MoN₂Nb [P-6m2], Ti replacing Mo (TiMo), 1 in 9 by PBEsol -> D(E) averaged from about 0.4 eV below to about 0.4 eV above E_F 0.387 states/eV per atom
ordered W₀.₅Mo₀.₅Te₂ [Pmn2₁] by PBE+D3(BJ) -> D(E) averaged from about 0.4 eV below to about 0.4 eV above E_F 0.333 states/eV per atom
CdGa₂ [P-3m1] by PBE (remark: doubtful) -> D(E) averaged from about 0.4 eV below to about 0.4 eV above E_F 0.344 states/eV per atom
TiTa3Al2C2 [P3m1], neutral Ti vacancy, 32-atom cell by vdW-DF-C09 -> D(E) averaged from about 0.4 eV below to about 0.4 eV above E_F 0.337 states/eV per atom
BaSr5GaBiO2 [P4/mmm] by r2SCAN -> D(E) averaged from about 0.4 eV below to about 0.4 eV above E_F 0.183 states/eV per atom
AuInSe2 [R3m], neutral Au vacancy, 28-atom cell by revTPSS (remark: doubtful: the average over energy may be far from the value at the Fermi level itself, and can even change the other way) -> D(E) averaged from about 0.4 eV below to about 0.4 eV above E_F 0.202 states/eV per atom
Heusler TiFe2Sn [Fm-3m], Co substituting for Fe, 12.5% Co by PBE -> D(E) averaged from about 0.4 eV below to about 0.4 eV above E_F 0.423 states/eV per atom, net μ_spin per cell 0.908 Bohr magnetons, maximum atom-resolved spin moment 0.731 Bohr magnetons
ZrCu2Cd [Fm-3m], Zn substituting for Cu, 1 in 16 by PBEsol -> D(E) averaged from about 0.4 eV below to about 0.4 eV above E_F 0.368 states/eV per atom
AlCu₂Sn [P-6m2], neutral Cu on the Sn site (CuSn), 32-atom cell by LDA -> D(E) averaged from about 0.4 eV below to about 0.4 eV above E_F 0.372 states/eV per atom
Sb₃ScY₂ [Immm] by PBE -> D(E) averaged from about 0.4 eV below to about 0.4 eV above E_F 0.184 states/eV per atom, ħω_p (directional average) 2.594 eV, ρ_0λ averaged over transport directions 51.04 10⁻¹⁶ Ω m², E_mix (ref. YSb and ScSb, both Fm-3m) 15.56 meV/atom
C₂HgTi₂ [P4mm], neutral native C interstitial (Cᵢ), 40-atom cell by r2SCAN -> D(E) averaged from about 0.4 eV below to about 0.4 eV above E_F 0.307 states/eV per atom
TiCuAl4 [I-4m2], neutral Ti vacancy, 24-atom cell by LDA -> D(E) averaged from about 0.4 eV below to about 0.4 eV above E_F 0.380 states/eV per atom
NbS₇SeW₃ [P3m1] by optB88-vdW -> D(E) averaged from about 0.4 eV below to about 0.4 eV above E_F 0.205 states/eV per atom
ordered Zr₀.₅Ti₀.₅Si [Pmc2₁] by PBEsol -> D(E) averaged from about 0.4 eV below to about 0.4 eV above E_F 0.372 states/eV per atom
SnMoSe4 [P-6m2] by LDA -> D(E) averaged from about 0.4 eV below to about 0.4 eV above E_F 0.294 states/eV per atom
Zn4ZrSb2As2 [P4/mmm], Bi substituting for Zr, 1 in 4 by PBE -> D(E) averaged from about 0.4 eV below to about 0.4 eV above E_F 0.249 states/eV per atom
Ni₂Pt [P-3m1], Al replacing Ni (AlNi), 25% Al by PBEsol -> D(E) averaged from about 0.4 eV below to about 0.4 eV above E_F 1.137 states/eV per atom, spin polarization near E_F -38.59 %, net μ_spin per cell 1.417 Bohr magnetons, maximum atom-resolved spin moment 0.710 Bohr magnetons
MoS₃TaTe [P3m1], neutral Mo vacancy (VMo), 24-atom cell by PBE+D3(BJ) -> D(E) averaged from about 0.4 eV below to about 0.4 eV above E_F 0.789 states/eV per atom
AsGa₂I [Cm] by r2SCAN+D3(BJ) -> D(E) averaged from about 0.4 eV below to about 0.4 eV above E_F 0.141 states/eV per atom
Ag₂GeLi₄Zn [R3m], Si replacing Ge (SiGe), 1 in 4 by PBEsol -> D(E) averaged from about 0.4 eV below to about 0.4 eV above E_F 0.271 states/eV per atom
CrLaSb₃ [Pbcm], vanadium replacing Cr, 12.5% V by r2SCAN -> D(E) averaged from about 0.4 eV below to about 0.4 eV above E_F 0.458 states/eV per atom, spin polarization near E_F 16.65 %, net μ_spin per cell 20.5 Bohr magnetons, maximum atom-resolved spin moment 3.100 Bohr magnetons
L12 AlFe₃ [Pm-3m] by PBE -> D(E) averaged from about 0.4 eV below to about 0.4 eV above E_F 0.703 states/eV per atom, spin polarization near E_F -26.55 %, maximum atom-resolved spin moment 2.288 Bohr magnetons [experiment: AlFe3 (phase not stated): ordered moment = 1.46 μB (for Fe, Fe_A site, simple-cubic sublattice, neutron diffraction)]
PdPtGe [Pm] by RPBE -> D(E) averaged from about 0.4 eV below to about 0.4 eV above E_F 0.227 states/eV per atom
Al₈Co₃Fe₄Ni [Pm-3m] by r2SCAN (remark: doubtful) -> D(E) averaged from about 0.4 eV below to about 0.4 eV above E_F 0.468 states/eV per atom
H₄Li₄Rh [I4/m], neutral H vacancy (VH), 36-atom cell by r2SCAN -> D(E) averaged from about 0.4 eV below to about 0.4 eV above E_F 0.127 states/eV per atom
Zr4Al2CN [P-3m1] by PBE -> D(E) averaged from about 0.4 eV below to about 0.4 eV above E_F 0.376 states/eV per atom
VZn₃ [Pm-3m], neutral Zn vacancy (Vac_Zn), 32-atom cell by PBEsol -> D(E) averaged from about 0.4 eV below to about 0.4 eV above E_F 0.581 states/eV per atom, spin polarization near E_F -2.48 %, net μ_spin per cell 1.146 Bohr magnetons, maximum atom-resolved spin moment 0.633 Bohr magnetons
CIn [Fm-3m] by rev-vdW-DF2 -> D(E) averaged from about 0.4 eV below to about 0.4 eV above E_F 0.514 states/eV per atom
Ac₄Ge₂HgLi [R-3m] by SCAN -> D(E) averaged from about 0.4 eV below to about 0.4 eV above E_F 0.803 states/eV per atom
Ga₄Na [I4/mmm] by r2SCAN+D3(BJ) -> D(E) averaged from about 0.4 eV below to about 0.4 eV above E_F 0.210 states/eV per atom
C₂SiV [P3m1], B replacing Si (B_Si) (site 2 of 2), 1 in 8 by LDA (remark: doubtful: the average over energy may be far from the value at the Fermi level itself, and can even change the other way) -> D(E) averaged from about 0.4 eV below to about 0.4 eV above E_F 0.438 states/eV per atom
Zr2Ti3N5 [R-3m], O substituting for N (next to 6 Ti), 6.67% O by r2SCAN+rVV10 -> D(E) averaged from about 0.4 eV below to about 0.4 eV above E_F 0.380 states/eV per atom